Simulation summary

crystal  symmetry  system  theory  remark  result  observed
MoSe2  R-3m, rhombohedral  -  GFN1-xTB (tight binding)  doubtful: it relaxed to a cell whose proportions differ from the given one's by over 8%  density of states N(E) averaged over approximately EF ± 0.2 eV 0.632 states/eV per atom; average Fermi velocity 2.883 10⁵ m/s  -
rock-salt NbC  Fm-3m, cubic  uniaxial strain ∥ [111]: +2.25%, transverse dimensions constant  optB88-vdW  without LO-TO splitting  highest Γ-point phonon frequency 485 cm⁻¹  unstrained NbC (Fm-3m): zone-centre TO phonon 567 cm⁻¹ (zone-centre optical mode, TO and LO not distinguished)
ordered Hf0.5Zr0.5O2  I41/a, tetragonal  -  PET-OMAD-S (machine-learned potential)  -  atomic volume 11 Å³/atom  -
ScAlO3  P21/m  +3% biaxial strain in the (100) plane, other dimensions held  r2SCAN meta-GGA  -  static εr 12  -
W3TaRh2  Fmm2, orthorhombic  -  DFT (PBEsol)  -  formation energy 0.1 eV/atom  -
BaS3  P-421m, tetragonal  -  r2SCAN meta-GGA  -  lowest q = 0 optical phonon frequency ν_opt (minus sign if imaginary) 68.88 cm⁻¹; mean electronic dielectric constant ε∞ 5.460; orientationally averaged refractive index in the long-wavelength limit 2.337  -
Sc2In2Se5S  Cm  on the lattice of Y2In2Se5S  HSE06+D3(BJ)  -  calculated band gap Eg 1.4 eV  -
YAlO3  Imma  -3% uniaxial strain along [100]  r2SCAN meta-GGA  -  d_max from Y to its first coordination shell 2.335 Å; average transverse strain 0.652 %  -